compound	space group	theory	result
MgIn2S4	Fd-3m	the study of doping limits (r2SCAN, against HSE06's band edges)	n-type pinning energy below the CBM 0.26 eV; p-type dopability limit above the valence band edge 1.32 eV
barium squarate	I4/mcm	the study of doping limits (r2SCAN, against HSE06's band edges)	n-type pinning energy below the CBM 1.78 eV
In4CdSb4Se	R3m	the study of doping limits (r2SCAN, against HSE06's band edges)	n-type pinning energy below the CBM -0.49 eV; p-type dopability limit above the valence band edge -0.23 eV
BaSr3Ti4O12	P4/mmm	the study of doping limits (r2SCAN, against HSE06's band edges)	n-type pinning energy below the CBM -1.20 eV; p-type dopability limit above the valence band edge 1.16 eV
Au2Ba5O8	I4/mmm	the study of doping limits (r2SCAN, against HSE06's band edges)	n-type pinning energy below the CBM 1.357 eV; p-type dopability limit above the valence band edge 0.14 eV
InY3O6	R-3	the study of doping limits (r2SCAN, against HSE06's band edges)	n-type pinning energy below the CBM 0.86 eV; p-type dopability limit above the valence band edge 0.68 eV
In2CuAgTe4	I-42m	the study of doping limits (r2SCAN+rVV10, against HSE06's band edges)	n-type pinning energy below the CBM 0.06 eV; p-type dopability limit above the valence band edge -0.20 eV
BiGaSe3	Ama2	the study of doping limits (r2SCAN+rVV10, against HSE06's band edges)	n-type pinning energy below the CBM 0.35 eV